Simulation summary

r²SCAN50 run on Al1 Ga1 I6 Sn1 in R3, +0.5% uniaxial deformation along [1-100] finished: calculated band gap = 4.9 eV